Task: estimate the DFT-PBE result for Ga substituting for Co in Co3PtSi4 in R3 (1 in 12) (remark: doubtful: the average over energy may be far from the value at the Fermi level itself, and can even change the other way).
Answer: N(E) within ~0.4 eV of EF 0.381 states/eV per atom

Q: What does DFT-PBEsol give for an As_Se center in a sheet of NbSe₂ (3.12% As) (remark: doubtful: the cells may differ in a second way, such as a distortion that only some of them made, so their differences needn't come from the stated change)?
A: The N(E) within ~0.4 eV of EF is 0.680 states/eV per atom.

Task: estimate the DFT (r2SCAN) result for a Sn_In center in rhombohedral Al₃In in R3̄m (under -1.5% of biaxial strain in the (111) plane, 25% Sn).
Answer: N(E) within ~0.4 eV of EF 0.386 states/eV per atom

Task: estimate the DFT (r2SCAN) result for Sb substituting for Te in Pt2SSe2Te in Pm (1 in 4).
Answer: N(E) within ~0.4 eV of EF 0.237 states/eV per atom

Q: What does DFT (LDA) give for a B_C center in rhombohedral HfZrC₂ in R3̄m (1 in 14)?
A: The N(E) within ~0.4 eV of EF is 0.175 states/eV per atom.

Q: What does DFT-PBEsol give for rhombohedral Au₂In₃Sn in R3m?
A: The N(E) within ~0.4 eV of EF is 0.361 states/eV per atom.

Q: What does WC give for cubic TaIn in Pm3̄m?
A: The N(E) within ~0.4 eV of EF is 1.038 states/eV per atom, the intraband plasma frequency ωp (isotropic average) is 6.046 eV and the ρ × λ (directional average) is 7.273 10⁻¹⁶ Ω m².

Q: What does DFT (r2SCAN) give for Ba substituting for La in LaRu2P2 in I4/mmm (1 in 5)?
A: The N(E) within ~0.4 eV of EF is 0.471 states/eV per atom.

Task: estimate the DFT-PBEsol result for trigonal AgAl in P3m1.
Answer: N(E) within ~0.4 eV of EF 0.314 states/eV per atom

Q: What does optB88-vdW give for Au substituting for Hg in CsCl-type LiHg in Pm-3m (1 in 16)?
A: The N(E) within ~0.4 eV of EF is 0.321 states/eV per atom.

Q: What does DFT-PBE give for an Y_Ta center in a sheet of TaSe₂ (8.33% Y)?
A: The N(E) within ~0.4 eV of EF is 0.565 states/eV per atom.

Task: estimate the DFT-PBEsol result for an As_C center in tetragonal CSi₃ in P4̄m2 (12.5% As).
Answer: N(E) within ~0.4 eV of EF 0.110 states/eV per atom